Computed values

compound; case; functional; remark; result
the reaction CH3NCHO* → CH3NCO* + H* on Cu(111); -; rev-vdW-DF2; -; "d(C–H) at the transition state for the bond being cleaved 1.71 Å; ν_imag of the transition state (magnitude, slab frozen) 619 1/cm; net adsorbate charge at the transition state from Bader analysis -0.60 e; zero-point vibrational energy correction to the forward reaction barrier -0.20 eV"
F-exchanged α-cristobalite SiO2(101) (initially 4.9 single silanols per nm², 3.7 OH per nm² replaced by F); 1.63 nm² supercell; r2SCAN+rVV10; -; "VBM position of the slab on the absolute vacuum scale -8.82 eV; CBM of the slab vs. vacuum -1.98 eV"
amorphous Al2O3 surface with an OH density of 7.2 nm⁻²; "reaction iPrOH → OiPr* + H* (by O-H scission; iPrOH = isopropanol), 1.11 nm² periodic slab, gas held at 10 Pa"; transition-state theory on HSE06-D3(BJ)//r2SCAN+rVV10; "r2SCAN+rVV10 missed its lab check on sticking probabilities; one patch of a glass that a learned potential made; the slab has a lower form; with estimated vibrations"; lg(k/s⁻¹) for the reaction starting from the adsorbed state, 250 °C 7.8
t-HfO2 (001) slab in vacuum (P42/nmc, 6 cation layers); Miller indices referred to a 3.6 × 3.6 × 5.2 Å cell, 2 HCl adsorbed per 25 Å² surface cell on each side; r2SCAN+rVV10; "not checked against measurements; sensitive to the arrangement of H; the k-mesh can miss a band edge"; "ionisation energy I (mean of top and bottom faces) 8.09 eV; electron affinity referenced to the mean vacuum level of the two surfaces 3.90 eV; computed bandgap energy (counting any surface states) 4.19 eV"